Relaxed structures from a DFT study of interstitial Pd at the 90° Shockley partial in Si (Fd-3m)

They can include metastable forms and reference structures, such as a clean host or a free molecule. Learned potentials proposed many of the starting structures, and made any amorphous part.

The defect in the dipole's cell (PdSi576), relaxed in r2SCAN:
577
Lattice="18.8433 -18.9121 -0.0004 21.0148 18.9121 -0.0003 0 0 15.3992" pbc="T T T"
Si 23.084 -12.988 0.045
Si 18.672 -12.201 0.042
Si 25.256 -12.154 0.036
Si 11.929 -9.851 0.037
Si 18.639 -9.842 -0.002
Si 14.168 -9.049 0.002
Si 9.706 -5.787 0.05
Si 26.252 9.063 0.002
Si 21.785 9.853 -0.002
Si 28.494 9.858 0.036
Si 15.172 12.167 0.035
Si 21.755 12.213 0.042
Si 17.347 12.997 0.043
Si 21.009 -16.15 0.107
Si 16.56 -15.35 0.097
Si 16.457 -12.99 0.052
Si 7.475 -6.655 0.056
Si 9.696 -3.371 0.07
Si 31.799 -2.894 0.116
Si 5.069 -2.747 0.113
Si 35.366 2.752 0.111
Si 8.646 2.899 0.129
Si 30.726 3.379 0.06
Si 4.341 3.571 0.104
Si 30.713 5.79 0.057
Si 32.946 6.661 0.056
Si 23.97 13.001 0.052
Si 17.252 15.347 0.099
Si 23.872 15.361 0.097
Si 19.425 16.161 0.105
Si 37.953 -0.393 0.196
Si 2.483 0.405 0.2
Si 4.74 -0.391 0.265
Si 35.697 0.396 0.264
Si 31.377 -0.614 0.518
Si 9.09 0.621 0.534
Si 29.1 -0.553 1.372
Si 11.359 0.629 1.422
Si 15.742 -0.396 1.686
Si 22.407 -0.387 1.745
Si 18.004 0.395 1.747
Si 24.666 0.402 1.673
Si 26.381 -5.906 1.838
Si 26.453 -3.562 1.798
Si 13.148 -3.474 1.823
Si 19.899 -3.541 1.822
Si 28.669 -2.847 1.791
Si 15.448 -2.741 1.815
Si 22.134 -2.736 1.809
Si 18.281 2.744 1.811
Si 24.942 2.746 1.815
Si 11.774 2.911 1.782
Si 27.225 3.492 1.827
Si 13.988 3.597 1.799
Si 20.516 3.551 1.823
Si 14.052 5.936 1.839
Si 15.295 -9.838 1.932
Si 21.951 -9.838 1.916
Si 28.521 -9.794 1.861
Si 17.527 -9.054 1.918
Si 24.147 -9.028 1.904
Si 30.74 -6.783 1.855
Si 17.559 -6.691 1.874
Si 24.173 -6.682 1.861
Si 13.085 -5.855 1.88
Si 19.792 -5.9 1.863
Pd 29.582 1.989 1.863
Si 20.628 5.91 1.864
Si 27.332 5.867 1.879
Si 16.258 6.703 1.862
Si 22.86 6.703 1.874
Si 9.686 6.801 1.857
Si 16.282 9.047 1.905
Si 22.897 9.066 1.918
Si 11.904 9.813 1.861
Si 18.478 9.853 1.917
Si 25.128 9.851 1.932
Si 17.699 -16.142 2.031
Si 19.895 -15.347 2.024
Si 13.092 -13.013 1.987
Si 19.788 -12.991 1.974
Si 15.32 -12.209 1.972
Si 21.986 -12.194 1.964
Si 10.813 -9.027 1.962
Si 10.827 -6.621 1.962
Si 32.921 -5.983 1.966
Si 6.319 -5.885 1.986
Si 32.868 -3.653 2.038
Si 6.246 -3.513 2.025
Si 35.006 -2.778 2.039
Si 8.466 -2.648 2.031
Si 5.439 2.77 2.04
Si 34.208 3.529 2.027
Si 7.567 3.663 2.041
Si 7.508 5.995 1.967
Si 29.592 6.625 1.966
Si 29.608 9.032 1.963
Si 18.444 12.207 1.964
Si 25.106 12.221 1.971
Si 20.641 13.004 1.973
Si 20.538 15.359 2.023
Si 22.734 16.154 2.03
Si 1.414 -0.398 2.118
Si 39.02 0.41 2.118
Si 32.011 2.63 2.07
Si 34.655 -0.439 2.216
Si 5.806 0.423 2.214
Si 8.086 -0.31 2.393
Si 32.389 0.294 2.393
Si 12.373 -0.304 3.417
Si 28.023 0.363 3.448
Si 25.74 -0.387 3.577
Si 14.666 0.406 3.586
Si 29.658 -3.737 3.732
Si 16.551 -3.538 3.747
Si 23.204 -3.526 3.737
Si 18.813 -2.75 3.743
Si 25.427 -2.732 3.712
Si 12.025 -2.646 3.74
Si 19.08 -0.399 3.679
Si 21.335 0.409 3.678
Si 14.994 2.75 3.715
Si 21.597 2.761 3.746
Si 17.216 3.539 3.739
Si 10.772 3.76 3.732
Si 18.64 -9.84 3.848
Si 25.227 -9.82 3.834
Si 20.855 -9.046 3.836
Si 27.423 -9.044 3.788
Si 14.198 -6.667 3.809
Si 20.886 -6.687 3.793
Si 27.428 -6.724 3.767
Si 29.646 -6.044 3.766
Si 16.453 -5.901 3.794
Si 23.101 -5.882 3.781
Si 28.306 2.711 3.826
Si 23.856 3.551 3.75
Si 17.322 5.896 3.782
Si 23.966 5.913 3.794
Si 10.779 6.065 3.77
Si 12.997 6.742 3.768
Si 19.536 6.7 3.794
Si 26.22 6.681 3.81
Si 13.002 9.063 3.788
Si 19.571 9.058 3.837
Si 15.2 9.834 3.835
Si 21.785 9.853 3.848
Si 16.458 -12.989 3.903
Si 23.084 -12.989 3.895
Si 18.672 -12.2 3.893
Si 25.256 -12.154 3.885
Si 11.93 -9.849 3.886
Si 14.169 -9.048 3.852
Si 7.475 -6.655 3.905
Si 9.706 -5.787 3.899
Si 9.696 -3.371 3.919
Si 30.726 3.379 3.948
Si 30.718 5.793 3.898
Si 32.948 6.664 3.906
Si 26.253 9.061 3.853
Si 28.494 9.857 3.887
Si 15.173 12.167 3.885
Si 21.755 12.213 3.892
Si 17.347 12.996 3.897
Si 23.97 13.001 3.902
Si 23.872 15.361 3.947
Si 21.009 -16.15 3.957
Si 16.563 -15.349 3.951
Si 31.789 -2.894 3.979
Si 5.069 -2.747 3.963
Si 2.484 0.405 4.05
Si 35.369 2.754 3.968
Si 8.646 2.899 3.978
Si 4.341 3.57 3.954
Si 17.252 15.345 3.958
Si 19.425 16.161 3.958
Si 4.74 -0.391 4.115
Si 37.956 -0.393 4.053
Si 35.702 0.398 4.117
Si 31.351 -0.617 4.375
Si 9.09 0.621 4.383
Si 29.077 -0.605 5.259
Si 11.359 0.629 5.271
Si 15.741 -0.395 5.536
Si 24.675 0.411 5.535
Si 26.437 -3.578 5.645
Si 28.651 -2.887 5.627
Si 22.412 -0.383 5.597
Si 18.003 0.395 5.597
Si 11.774 2.911 5.631
Si 13.988 3.597 5.648
Si 28.521 -9.794 5.71
Si 30.739 -6.782 5.704
Si 17.56 -6.691 5.723
Si 24.167 -6.689 5.711
Si 13.085 -5.853 5.729
Si 19.793 -5.899 5.713
Si 26.373 -5.918 5.687
Si 13.148 -3.473 5.673
Si 19.901 -3.539 5.671
Si 15.448 -2.741 5.665
Si 22.138 -2.732 5.659
Si 18.279 2.744 5.662
Si 24.949 2.759 5.677
Si 27.232 3.527 5.744
Si 20.513 3.552 5.675
Si 14.052 5.936 5.688
Si 20.627 5.91 5.714
Si 27.33 5.895 5.745
Si 16.257 6.703 5.712
Si 22.86 6.703 5.725
Si 9.686 6.801 5.707
Si 11.904 9.813 5.71
Si 13.091 -13.019 5.836
Si 19.788 -12.991 5.824
Si 15.318 -12.21 5.821
Si 21.985 -12.195 5.814
Si 15.295 -9.838 5.781
Si 21.949 -9.841 5.766
Si 17.527 -9.054 5.767
Si 10.815 -9.024 5.812
Si 24.144 -9.033 5.754
Si 10.828 -6.619 5.813
Si 32.921 -5.985 5.816
Si 6.319 -5.885 5.836
Si 7.508 5.995 5.816
Si 29.598 6.63 5.814
Si 16.282 9.047 5.755
Si 29.611 9.035 5.813
Si 22.897 9.066 5.768
Si 18.478 9.852 5.767
Si 25.128 9.852 5.782
Si 18.445 12.205 5.816
Si 25.106 12.222 5.821
Si 20.641 13.004 5.824
Si 17.7 -16.141 5.883
Si 19.896 -15.347 5.875
Si 32.865 -3.655 5.892
Si 6.246 -3.513 5.874
Si 34.993 -2.761 5.889
Si 8.467 -2.648 5.881
Si 31.961 2.649 5.894
Si 5.439 2.77 5.889
Si 34.181 3.519 5.875
Si 7.567 3.663 5.891
Si 20.538 15.36 5.874
Si 22.734 16.154 5.881
Si 1.416 -0.398 5.97
Si 39.024 0.411 5.97
Si 34.628 -0.415 6.063
Si 5.807 0.423 6.063
Si 8.087 -0.31 6.243
Si 32.344 0.312 6.242
Si 12.372 -0.303 7.266
Si 28.052 0.317 7.257
Si 25.756 -0.392 7.432
Si 14.665 0.407 7.436
Si 19.079 -0.399 7.528
Si 21.334 0.41 7.528
Si 27.423 -9.046 7.637
Si 20.886 -6.688 7.642
Si 27.427 -6.725 7.616
Si 29.646 -6.047 7.617
Si 16.453 -5.901 7.643
Si 23.101 -5.883 7.631
Si 29.652 -3.742 7.578
Si 16.552 -3.538 7.596
Si 23.205 -3.527 7.588
Si 18.813 -2.75 7.592
Si 25.427 -2.735 7.563
Si 12.025 -2.645 7.589
Si 28.399 2.657 7.608
Si 14.992 2.75 7.566
Si 21.596 2.762 7.597
Si 17.213 3.54 7.589
Si 23.853 3.555 7.606
Si 10.772 3.76 7.582
Si 17.321 5.896 7.632
Si 23.965 5.917 7.647
Si 10.779 6.065 7.62
Si 12.997 6.742 7.617
Si 19.536 6.7 7.644
Si 13.002 9.062 7.637
Si 23.084 -12.989 7.745
Si 18.672 -12.2 7.742
Si 25.256 -12.155 7.735
Si 11.93 -9.849 7.736
Si 18.639 -9.84 7.698
Si 25.227 -9.821 7.683
Si 14.169 -9.048 7.702
Si 20.854 -9.046 7.686
Si 14.198 -6.667 7.659
Si 9.706 -5.786 7.75
Si 26.216 6.695 7.672
Si 19.571 9.058 7.687
Si 26.251 9.071 7.708
Si 15.2 9.833 7.684
Si 21.785 9.853 7.698
Si 28.495 9.86 7.737
Si 15.172 12.166 7.735
Si 21.755 12.213 7.742
Si 17.344 13.001 7.745
Si 21.01 -16.15 7.808
Si 16.557 -15.348 7.798
Si 16.456 -12.988 7.752
Si 7.476 -6.654 7.755
Si 9.696 -3.37 7.77
Si 31.781 -2.889 7.827
Si 5.069 -2.746 7.812
Si 35.36 2.757 7.814
Si 8.646 2.899 7.828
Si 30.73 3.38 7.778
Si 4.342 3.57 7.804
Si 30.719 5.796 7.752
Si 32.95 6.663 7.755
Si 23.97 13.002 7.751
Si 17.247 15.353 7.804
Si 23.873 15.361 7.797
Si 19.422 16.162 7.806
Si 37.949 -0.392 7.899
Si 2.486 0.405 7.9
Si 4.742 -0.391 7.965
Si 35.691 0.401 7.964
Si 31.339 -0.611 8.233
Si 9.09 0.621 8.233
Si 29.065 -0.615 9.111
Si 11.359 0.63 9.122
Si 15.74 -0.395 9.385
Si 22.412 -0.384 9.445
Si 18.001 0.395 9.446
Si 24.675 0.407 9.381
Si 26.372 -5.921 9.537
Si 26.435 -3.582 9.496
Si 13.148 -3.473 9.522
Si 19.901 -3.54 9.521
Si 28.65 -2.896 9.479
Si 15.448 -2.741 9.515
Si 22.137 -2.733 9.509
Si 18.276 2.745 9.511
Si 24.966 2.753 9.517
Si 11.773 2.912 9.482
Si 27.268 3.486 9.53
Si 13.987 3.599 9.499
Si 20.509 3.552 9.523
Si 14.051 5.938 9.539
Si 15.295 -9.838 9.631
Si 21.948 -9.842 9.616
Si 28.521 -9.795 9.56
Si 17.526 -9.054 9.617
Si 24.144 -9.035 9.603
Si 30.74 -6.787 9.553
Si 17.56 -6.691 9.573
Si 24.166 -6.691 9.56
Si 13.085 -5.854 9.579
Si 19.793 -5.899 9.563
Si 20.626 5.911 9.564
Si 27.336 5.868 9.582
Si 16.257 6.703 9.562
Si 22.858 6.706 9.575
Si 9.686 6.801 9.557
Si 16.282 9.045 9.604
Si 22.896 9.069 9.618
Si 11.905 9.81 9.56
Si 18.477 9.854 9.616
Si 25.125 9.859 9.634
Si 17.696 -16.141 9.731
Si 19.893 -15.347 9.724
Si 13.092 -13.017 9.687
Si 19.787 -12.992 9.673
Si 15.319 -12.209 9.671
Si 21.984 -12.196 9.663
Si 10.815 -9.026 9.662
Si 10.828 -6.62 9.662
Si 32.92 -5.984 9.664
Si 6.319 -5.884 9.686
Si 32.862 -3.653 9.738
Si 6.247 -3.512 9.724
Si 34.99 -2.759 9.738
Si 8.467 -2.647 9.731
Si 31.959 2.658 9.738
Si 5.44 2.77 9.739
Si 34.181 3.522 9.726
Si 7.568 3.663 9.741
Si 7.508 5.994 9.666
Si 29.596 6.629 9.665
Si 29.61 9.034 9.663
Si 18.443 12.208 9.663
Si 25.105 12.227 9.672
Si 20.64 13.005 9.673
Si 20.538 15.36 9.722
Si 22.734 16.154 9.729
Si 1.414 -0.398 9.817
Si 39.021 0.411 9.816
Si 34.624 -0.412 9.913
Si 5.808 0.424 9.914
Si 8.087 -0.309 10.093
Si 32.343 0.319 10.092
Si 12.372 -0.304 11.116
Si 28.045 0.316 11.101
Si 25.75 -0.394 11.28
Si 14.665 0.406 11.286
Si 29.655 -3.75 11.428
Si 16.551 -3.539 11.446
Si 23.203 -3.528 11.437
Si 18.812 -2.751 11.442
Si 25.426 -2.738 11.412
Si 12.025 -2.646 11.439
Si 19.077 -0.399 11.376
Si 21.331 0.41 11.374
Si 28.397 2.657 11.439
Si 14.992 2.75 11.415
Si 21.597 2.761 11.44
Si 17.213 3.54 11.439
Si 23.856 3.552 11.441
Si 10.772 3.76 11.433
Si 18.639 -9.841 11.548
Si 25.226 -9.822 11.533
Si 20.854 -9.047 11.536
Si 27.423 -9.047 11.487
Si 14.198 -6.667 11.509
Si 20.885 -6.688 11.492
Si 27.427 -6.728 11.466
Si 29.647 -6.054 11.466
Si 16.452 -5.902 11.493
Si 23.1 -5.884 11.48
Si 17.321 5.896 11.482
Si 23.966 5.915 11.493
Si 10.778 6.066 11.47
Si 12.997 6.744 11.47
Si 19.535 6.701 11.493
Si 26.219 6.686 11.506
Si 13 9.065 11.49
Si 19.57 9.059 11.536
Si 15.2 9.832 11.533
Si 21.784 9.854 11.548
Si 16.556 -15.348 11.648
Si 16.456 -12.988 11.602
Si 23.083 -12.99 11.594
Si 18.672 -12.201 11.592
Si 25.256 -12.156 11.585
Si 11.93 -9.85 11.586
Si 14.169 -9.049 11.552
Si 7.476 -6.654 11.605
Si 9.706 -5.787 11.599
Si 9.696 -3.371 11.619
Si 30.729 3.378 11.627
Si 30.718 5.794 11.602
Si 32.949 6.662 11.606
Si 26.252 9.065 11.55
Si 28.494 9.859 11.586
Si 15.173 12.164 11.582
Si 21.755 12.214 11.592
Si 17.345 13.001 11.594
Si 23.969 13.004 11.603
Si 23.872 15.362 11.647
Si 21.009 -16.15 11.656
Si 31.782 -2.891 11.675
Si 5.069 -2.746 11.662
Si 37.952 -0.392 11.746
Si 2.484 0.405 11.748
Si 35.36 2.757 11.664
Si 8.646 2.899 11.678
Si 4.341 3.57 11.653
Si 17.248 15.353 11.651
Si 19.423 16.162 11.655
Si 4.741 -0.39 11.814
Si 35.696 0.402 11.811
Si 31.34 -0.613 12.08
Si 9.09 0.621 12.083
Si 29.062 -0.628 12.944
Si 11.359 0.63 12.972
Si 15.741 -0.395 13.235
Si 24.665 0.406 13.225
Si 26.434 -3.585 13.345
Si 28.651 -2.904 13.326
Si 22.406 -0.384 13.292
Si 18.003 0.395 13.296
Si 11.774 2.912 13.332
Si 27.242 3.506 13.34
Si 13.988 3.598 13.349
Si 28.521 -9.793 13.411
Si 30.738 -6.777 13.41
Si 17.559 -6.691 13.423
Si 24.166 -6.692 13.41
Si 13.085 -5.854 13.429
Si 19.793 -5.9 13.413
Si 26.372 -5.923 13.386
Si 13.148 -3.473 13.372
Si 19.9 -3.541 13.371
Si 15.448 -2.741 13.365
Si 22.136 -2.734 13.358
Si 18.279 2.744 13.359
Si 24.953 2.753 13.359
Si 20.513 3.552 13.37
Si 14.051 5.936 13.389
Si 20.627 5.911 13.413
Si 27.332 5.88 13.427
Si 16.257 6.703 13.412
Si 22.86 6.704 13.423
Si 9.686 6.802 13.407
Si 11.903 9.817 13.414
Si 13.091 -13.02 13.537
Si 19.787 -12.992 13.523
Si 15.318 -12.21 13.522
Si 21.985 -12.196 13.513
Si 15.294 -9.839 13.481
Si 21.948 -9.842 13.465
Si 17.526 -9.054 13.468
Si 10.814 -9.026 13.512
Si 24.144 -9.035 13.453
Si 10.827 -6.621 13.512
Si 32.923 -5.988 13.512
Si 6.319 -5.885 13.536
Si 7.508 5.995 13.516
Si 29.596 6.628 13.515
Si 16.281 9.047 13.454
Si 29.609 9.033 13.512
Si 22.897 9.067 13.467
Si 18.478 9.853 13.466
Si 25.128 9.852 13.481
Si 18.444 12.206 13.511
Si 25.106 12.222 13.52
Si 20.641 13.004 13.523
Si 17.699 -16.141 13.579
Si 19.895 -15.347 13.572
Si 32.87 -3.66 13.581
Si 6.246 -3.512 13.574
Si 34.995 -2.762 13.586
Si 8.467 -2.648 13.581
Si 31.959 2.648 13.586
Si 5.439 2.771 13.589
Si 34.179 3.519 13.577
Si 7.567 3.664 13.591
Si 20.538 15.36 13.572
Si 22.734 16.155 13.58
Si 1.414 -0.397 13.667
Si 39.022 0.411 13.665
Si 34.635 -0.414 13.758
Si 5.807 0.424 13.763
Si 8.086 -0.31 13.943
Si 32.358 0.315 13.933
Si 28.012 0.297 14.912
Si 12.373 -0.304 14.966
Si 25.73 -0.413 15.121
Si 14.666 0.406 15.136
Si 19.078 -0.399 15.227
Si 21.333 0.41 15.225
Si 28.324 2.647 15.24
Si 27.424 -9.042 15.338
Si 20.884 -6.691 15.342
Si 27.429 -6.721 15.318
Si 29.645 -6.033 15.324
Si 16.452 -5.902 15.343
Si 23.098 -5.888 15.33
Si 29.657 -3.722 15.289
Si 16.551 -3.539 15.296
Si 23.198 -3.534 15.288
Si 18.812 -2.751 15.292
Si 25.419 -2.749 15.262
Si 12.025 -2.646 15.289
Si 14.994 2.75 15.265
Si 21.598 2.762 15.29
Si 17.216 3.539 15.289
Si 23.856 3.552 15.293
Si 10.772 3.76 15.283
Si 17.322 5.896 15.332
Si 23.966 5.914 15.343
Si 10.778 6.065 15.32
Si 12.997 6.742 15.318
Si 19.536 6.7 15.343
Si 13.002 9.062 15.338
Si 25.228 -9.819 15.384
Si 20.853 -9.048 15.385
Si 14.198 -6.668 15.359
Si 26.22 6.683 15.36
Si 19.571 9.058 15.386
Si 15.199 9.834 15.384
